According to r2SCAN+U, Cs₂PuCl₅ [Pnma] has an average Cs Bader charge of 0.89 e, an average Pu Bader charge of 2.04 e and an average Cl Bader charge of -0.76 e.
According to r2SCAN+rVV10, AgBiP₂S₆ [P1̄] has an effective mass of electrons at an angle of 17° to [11̄1̄] of 0.33 mₑ, an effective mass of electrons at an angle of 12° to [11̄1] of 0.44 mₑ and an effective mass of electrons at an angle of 18° to [110] of 0.64 mₑ.
At the DFT-HSE06 level, Ga2UCl6 [P21/c] shows a size of the largest magnetic moment inside any uranium atomic sphere of 1.87 Bohr magnetons.
According to DFT-r2SCAN, Y₃ZnGa [Cmcm] has a net spin moment of 0.00 Bohr magnetons per atom.